Pb₃Sn₂SeTe₄ [No. 107]; GGA-PBE (remark: doubtful: it includes the strain energy of another functional's geometry); formation enthalpy -0.4 eV/atom
rock salt lithium chloride; GGA-PBE; formation enthalpy -1.9 eV/atom; vs experiment: formation enthalpy = -408.6 kJ/mol, or -2.117 eV/atom (298 K)